Computed values

Compound	Space group	Case	Method	Surface energy [J/m2]
La3InO6	Cmc21	(110) surface	r²SCAN	0.80